DFT results

1. β-tin elemental silicon [I4₁/amd]: MACE-MPA-0 (machine-learned potential) relative energy E_rel (reference: P6/mmm structure) -24.54 meV per atom
2. CaCu₃Si₂ [P6₃/mmc]: SevenNet-0 (machine-learned potential) relative energy E_rel (reference: P6/mmm structure) -10.87 meV per atom